Simulation summary

PET-OMAD-S (machine-learned potential) predicts that Au3Cu2 (space group C2/m) has a formation energy of 0.0 eV per atom.
DFT (PBEsol) predicts that Sc2GaSi2 (space group P4/mbm) has a formation energy of -0.7 eV per atom.
PET-OMAD-S (machine-learned potential) predicts that Mg2Pd3Sb (space group P-3m1) has a formation energy of -0.7 eV per atom.
HSE06 hybrid DFT gives CsNaCdSnS4 (space group I-4) a formation energy of -0.9 eV per atom.
vdW-DF-cx predicts that monoclinic AlNbO4 (remark: doubtful: it includes the strain energy of another functional's geometry) has a formation energy of -3.0 eV per atom.
r2SCAN meta-GGA predicts that LaRh2PtB (space group P4/mmm) has a formation energy of -0.8 eV per atom.
DFT-LDA predicts that CoNiZn2 (space group P4/mmm) (remark: doubtful: it includes the strain energy of another functional's geometry) has a formation energy of -0.2 eV per atom.
RPA@r2SCAN gives HfZn2 (space group P6/mmm) a formation energy of -0.2 eV per atom.
DFT (PBEsol) gives Cu3PS4 (space group I-42m) a formation energy of -0.3 eV per atom.
DFT (PBEsol) predicts that ordered ZnS0.75Se0.25 (space group R3m) has a formation energy of -0.8 eV per atom.
PET-OMat-S (machine-learned potential) predicts that Mg5PdIn (space group P4/mmm) has a formation energy of -0.3 eV per atom.
DFT (PBEsol) gives BaSrZnWO6 (space group F-43m) a formation energy of -2.6 eV per atom.
r2SCAN meta-GGA predicts that CsInI2 (space group C2/c) has a formation energy of -1.2 eV per atom.
DFT (PBEsol) predicts that La3Fe6SiGe2 (space group C2/m) (remark: doubtful: it relaxed to a cell whose proportions differ from the given one's by over 8%) has a formation energy of -0.3 eV per atom.
DFT-LDA gives MgCdO2 (space group R-3m) a formation energy of -2.0 eV per atom.
DFT (PBEsol) gives LaCu2Zn3 (space group P6/mmm) a formation energy of -0.3 eV per atom.
r2SCAN meta-GGA predicts that NaLi3Sr2Se4 (space group Cm) has a formation energy of -1.8 eV per atom.
HSE06 hybrid DFT predicts that Li2Cd2PBi (space group R3m) (remark: doubtful: it includes the strain energy of another functional's geometry) has a formation energy of -0.4 eV per atom.
DFT (PBEsol) gives Ge2SSeTe2 (space group Imm2) a formation energy of 0.0 eV per atom.
revTPSS gives NbRu2RhAl2 (space group P4mm) a formation energy of -0.6 eV per atom.
r2SCAN+D3(BJ)-ATM predicts that FrRbK2OCl2 (space group I4mm) has a formation energy of -1.8 eV per atom.
r2SCAN meta-GGA gives HgZn7S6Se2 (space group P3m1) a formation energy of -0.8 eV per atom.
mBEEF predicts that MgYScAu2 (space group I-4m2) (remark: doubtful: it includes the strain energy of another functional's geometry) has a formation energy of -0.8 eV per atom.
SevenNet-0 (machine-learned potential) gives Zr3Ti3CuSe2 (space group P-62m) a formation energy of -0.6 eV per atom.
r2SCAN meta-GGA predicts that Sb3AlN3P (space group P3m1) has a formation energy of 0.2 eV per atom.
DFT-LDA predicts that Mg2V2IBr7 (space group Cm) (remark: not the ground state; doubtful: it includes the strain energy of another functional's geometry) has a formation energy of -1.4 eV per atom.
DFT (PBEsol) predicts that Na2LaBiTe3S (space group Pm) has a formation energy of -1.0 eV per atom.
r2SCAN meta-GGA predicts that MgAgCuIn (space group F-43m) has a formation energy of -0.1 eV per atom.
SCAN gives TiRhPtAl (space group I-4m2) (remark: doubtful: it includes the strain energy of another functional's geometry) a formation energy of -1.2 eV per atom.
r2SCAN meta-GGA gives Ga2Al2N3As (space group Pm) a formation energy of -0.7 eV per atom.
PET-MAD-S 1.6 (machine-learned potential) gives Cs2LiAlH6 (space group P-3m1) a formation energy of -0.3 eV per atom.
DFT (PBEsol) predicts that CsFeF6 (space group R-3m) (remark: doubtful: two programs disagree under PBEsol) has a formation energy of -2.2 eV per atom.